First-principles data

We ran HSE06 on the Mg–S complex (Mg<sub>Ga</sub>–S<sub>O</sub>) in beta-gallium(III) oxide (space group C2/m) (charge 0, spin 1/2, on the O site with 3 Ga at a mean 1.91 Å and the Ga site with 6 O at a mean 2.00 Å, about C1 symmetry, nucleus: Mg with 5 O at 1.97 to 2.14 Å and 1 S at 2.55 Å, part of the defect, 2.55 Å from the atom with the most spin) (remark: this charge is never the stable one; the isotropic part lacks core polarization) and found that its principal ²⁵Mg hyperfine value (smallest in size) is -0.81 MHz, its principal ²⁵Mg hyperfine value (middle in size) is -0.82 MHz and its principal ²⁵Mg hyperfine value (largest in size) is -3.57 MHz.
When the Mg–Mg complex (Mg<sub>Ga</sub>–Mg<sub>Ga</sub>) in zinc-blende gallium phosphide (space group F-43m) (charge -1, spin 1/2, about C2v symmetry, nucleus: Mg with 4 P at 2.45 to 2.49 Å, part of the defect, 2.49 Å from the atom with the most spin, mean of 2 alike) is calculated with HSE06 (remark: probably depends on the cell's size; the isotropic part lacks core polarization), the principal ²⁵Mg hyperfine value (smallest in size) is 1.14 MHz, the principal ²⁵Mg hyperfine value (middle in size) is 4.37 MHz and the principal ²⁵Mg hyperfine value (largest in size) is 4.39 MHz.
When a Pt-for-Mg substitution (Pt<sub>Mg</sub>) in magnesium oxide (space group Fm-3m) (charge 0, spin 1, about Oh symmetry, nucleus: Mg with 6 O at 2.10 to 2.12 Å, 2.99 Å from the atom with the most spin, mean of 12 alike) is calculated with HSE06 (remark: the isotropic part lacks core polarization), the principal ²⁵Mg hyperfine value (smallest in size) is 0.14 MHz, the principal ²⁵Mg hyperfine value (middle in size) is 0.48 MHz and the principal ²⁵Mg hyperfine value (largest in size) is 0.53 MHz.
When the C–Mg complex (C<sub>N</sub>–Mg<sub>Si</sub>) in beta-silicon nitride (charge 0, spin 1/2, on the N site with 3 Si at a mean 1.73 Å, about C1 symmetry, nucleus: Mg with 3 N at 1.90 to 1.92 Å and 1 C at 2.27 Å, part of the defect, 2.27 Å from the atom with the most spin) is calculated with HSE06 (remark: the isotropic part lacks core polarization), the principal ²⁵Mg hyperfine value (smallest in size) is -2.72 MHz, the principal ²⁵Mg hyperfine value (middle in size) is -2.79 MHz and the principal ²⁵Mg hyperfine value (largest in size) is -9.52 MHz.